When AlTaO4 (F-43m, no. 216) (in the unit cell of AlVO4) is calculated with HSE06, the computed band-gap energy is 6.58 eV. We ran LDA on Zr4AgGa (I422) (-2.4% uniaxial strain along [100]) and found that its computed band-gap energy is 0.00 eV.